1. Li2TlMnBr6(100) slab (P-1, triclinic), film thickness 5.2 Å: HSE06 (remark: doubtful: the cells may differ in a second way, such as a distortion that only some of them made, so their differences needn't come from the stated change) valence band maximum below the vacuum level 6.54 eV
2. TlCdBr3(010) slab (Pnma, orthorhombic), film thickness 4.1 Å: N12 valence band maximum below the vacuum level 6.47 eV
3. RbZnP(11-20) slab (P-6m2, hexagonal), film thickness 8.1 Å: HSE06 valence band maximum below the vacuum level 3.68 eV
4. CoC4N2H4Cl2, ultrathin sheet: HSE06 valence band maximum below the vacuum level 6.62 eV
5. NaH3O2 (Pbca, orthorhombic), ultrathin sheet, 2L: r2SCAN+D3(BJ)-ATM valence band maximum below the vacuum level 5.83 eV
6. Ga2GeSe(110) slab (I-42d, tetragonal), film thickness 10.1 Å: PBEsol valence band maximum below the vacuum level 4.81 eV
7. ZnInPS (R3m), (11-20) surface, 4.0 Å film: LDA valence band maximum below the vacuum level 5.87 eV
8. In2AlP3(110) slab (Cmc2_1, orthorhombic), film thickness 11.9 Å: HSE12s valence band maximum below the vacuum level 5.88 eV
9. Pb2Sn4S3Se3(110) slab (P2/m, monoclinic), film thickness 7.2 Å: HSE06 valence band maximum below the vacuum level 5.16 eV
10. SiTe (C2, monoclinic), ultrathin sheet, 2L: HSE06+D3 valence band maximum below the vacuum level 4.48 eV
11. Ga4AlSb5 (I-4m2), (100) surface, 4.3 Å film: LDA valence band maximum below the vacuum level 5.05 eV
12. MgCdHg2Te4(11-20) slab (R3m, rhombohedral), film thickness 4.6 Å: PBEsol valence band maximum below the vacuum level 5.28 eV